rev-vdW-DF2 predicts that O substituting for F (1-fold site) in SnF4 in I4/mmm (under +0.8% of biaxial strain in the (001) plane, 25% O) has an a of 4.157 Å, a lattice parameter c of 8.036 Å, an average distance from the impurity site to its closest neighbour of 1.979 Å and a ΔV_atom/V_atom of 2.305 %.
r2SCAN gives C₂GeSi₂Sn in P3m1 an a of 3.500 Å, a lattice parameter c of 8.799 Å, a density ρ of 4.830 g/cm3, an average nearest-neighbor distance of 2.059 Å and a shortest nearest-neighbor distance of 1.870 Å.
PBE predicts that the H_{N} defect in delta′-NTi₂ (1 out of 10) has an a of 4.143 Å, a lattice parameter c of 8.831 Å, an avg. dopant–NN distance (6 neighbors) of 2.097 Å and a ΔV_atom/V_atom of -0.635 %.
PBEsol gives ordered GaP₀.₅As₀.₅ in Pmn2₁ an a of 3.925 Å, a unit cell dimension b of 7.853 Å, a lattice parameter c of 5.534 Å, a density ρ of 4.777 g/cm3, an average nearest-neighbor distance of 2.375 Å and a shortest nearest-neighbor distance of 2.354 Å.
PBEsol predicts that NiAs-type CuSn has an a of 4.113 Å and a lattice parameter c of 5.005 Å. When CuSn (P63/mmc) is measured, a = 4.19, c = 5.08 Å (NiAs type).
PBEsol gives the In_{As} defect in AsCuO₆Sr₂ in Fm3̄m (1 out of 4) an a of 7.753 Å, an avg. dopant–NN distance (6 neighbors) of 2.062 Å and a ΔV_atom/V_atom of 3.133 %.
PBE gives the F_{O} defect in O₂Ti in Fd3̄m (25% F substitution) an a of 8.575 Å and an avg. dopant–NN distance (2 neighbors) of 1.968 Å.
PBEsol predicts that GaLiSSe in Pmn2₁ has an a of 3.873 Å, a unit cell dimension b of 8.293 Å and a lattice parameter c of 5.406 Å.
rev-vdW-DF2 gives the Mn_{Ti} defect in Br₃Ti in R3̄ (12.5% Mn substitution) an a of 6.358 Å, a lattice parameter c of 18.55 Å, an avg. dopant–NN distance (6 neighbors) of 2.632 Å and a ΔV_atom/V_atom of 0.989 %.
PBEsol gives MgSe₂Sr in R3̄m (-1.5% biaxial epitaxial strain on (0001), i.e. {111} referred to the cubic parent cell) an a of 4.063 Å and a lattice parameter c of 20.40 Å.
PBEsol gives half-Heusler IrMnSb an a of 6.032 Å. When it is measured, a = 6.164 Å (C1_b half-Heusler, 298 K).
LDA gives the C_{N} defect (next to 1 B) in AlB₂GaN₄ in P3m1 (1 out of 16) an a of 2.834 Å, a lattice parameter c of 9.477 Å, an average distance from the impurity site to its closest neighbour of 1.537 Å and a ΔV_atom/V_atom of 0.421 %.